Q: What does r2SCAN give for YZrIn2 [Cmmm]?
A: The number of 5p electrons per indium atom in filled states is 2.2 and the centre of gravity of the occupied In 5p states with respect to the Fermi energy is -2.46 eV.

Q: What does r2SCAN+U give for LaCe2UO8 [Pmmm]?
A: The number of 4f electrons per cerium atom in filled states is 0.8, the DOS-weighted average of E − E_VBM over occupied Ce 4f states is -2.39 eV, the number of 6d electrons per uranium atom in filled states is 1.5, the DOS-weighted average of E − E_VBM over occupied U 6d states is -4.42 eV, the number of 5f electrons per uranium atom in filled states is 2.5 and the DOS-weighted average of E − E_VBM over occupied U 5f states is -1.96 eV.